{"compound": "C2H5OH adsorbed on bare Rh(111)", "system": "molecular adsorption, coverage 1.01 nm⁻²", "method": "vdW-DF2", "remark": "the same calculation in r2SCAN+rVV10 missed its lab check", "E_slab+ads − E_slab − E_ads,free [eV]": -0.58}
{"compound": "clean W(110)", "system": "C atom (in CO; bonded to O, and to 2 W of the surface) of reacted CoCp(CO)2 (split into C6H5CoO (on W) and CO (on W)), adsorption density 0.88 nm⁻²", "method": "PBEsol ΔSCF on r²SCAN+rVV10 geometries", "remark": "its lab check passed, but had no case like this; other products may be lower", "C 1s binding energy (referenced to the Fermi level, calibrated to one measured line) [eV]": 285.28}
{"compound": "gaseous Co(SiH3)", "system": "name: (silyl)cobalt", "method": "ωB97X-D3(BJ)", "energy of zero-point vibrations [eV]": 0.652, "lowest harmonic wavenumber ν̃_min [cm-1]": 289, "highest harmonic frequency [cm-1]": 2206}
{"compound": "clean Ru(0001)", "system": "C atom (bonded to 3 H and Al, and to Ru of the surface; one of 2 alike) of intact adsorbed AlMe2Cl, adsorption density 0.99 nm⁻²", "method": "r²SCAN ΔSCF on r²SCAN+rVV10 geometries", "remark": "its lab check passed, but had no case like this; at best metastable, as a reacted form is lower", "C 1s binding energy (referenced to the Fermi level, calibrated to one measured line) [eV]": 283.40}
{"compound": "TiC", "space_group": "Fm-3m", "system": "B migration by the interstitial mechanism", "method": "PBEsol on rescaled r²SCAN geometries", "remark": "not checked against measurements", "migration barrier for 3D diffusion without ZPE correction [eV]": 1.56, "migration energy E_m for three-dimensional diffusion including r2SCAN ZPE [eV]": 1.56}
{"compound": "acetone adsorbed on amorphous SiO2 with 4.1 OH per nm²", "system": "molecular adsorption, coverage 0.69 nm⁻²", "method": "RPBE-D3//r²SCAN+rVV10", "remark": "the same calculation in r2SCAN+rVV10 missed its lab check; one small patch, and a learned potential made the glass; the surface is metastable, as it has a lower form; at best metastable, as a reacted form is lower in r2SCAN+rVV10", "E_slab+ads − E_slab − E_ads,free [eV]": -1.11}
{"compound": "H atom loss from gaseous NiHCl to form NiCl", "method": "PBE0-D3(BJ)//ωB97X-D3(BJ)", "remark": "not checked against measurements", "BDE(0 K) [eV]": 2.41}
{"compound": "wurtzite AlN", "space_group": "P63mc", "system": "As on N's site, charge +3, spin 1/2, about C1 symmetry, nucleus: Al with 4 N at 1.86 to 1.91 Å, 4.97 Å from the atom with the most spin", "method": "HSE06", "net spin within the atom's Voronoi cell [electrons]": 0.008, "s contribution to the site's PAW-sphere spin magnetisation [electrons]": 0.001, "spin-up minus spin-down p occupation in the atom's PAW sphere [electrons]": 0.004, "N_d↑ − N_d↓ in the atom's PAW sphere [electrons]": 0.002}